Computed values

At the r2SCAN+U, with Er³⁺ and U = 5 eV level, RbErS2 in R-3m (U: 5, valence: 3) shows a position of the highest filled 4f level by r2SCAN+U of -5.2 eV and a position of the lowest empty 4f level by r2SCAN+U of 3.5 eV.

At the r2SCAN+U, with Pr³⁺ and U = 5 eV level, Pr3RhTe4 in I-42d, #122 (U: 5, valence: 3) shows a position of the highest filled 4f level by r2SCAN+U of -4.7 eV and a position of the lowest empty 4f level by r2SCAN+U of 1.0 eV.

At the r2SCAN+U, with Eu³⁺ and U = 5 eV level, Eu2Te4O11 in C2/c, #15 (U: 5, valence: 3) shows a position of the highest filled 4f level by r2SCAN+U of -4.0 eV and a position of the lowest empty 4f level by r2SCAN+U of 1.7 eV.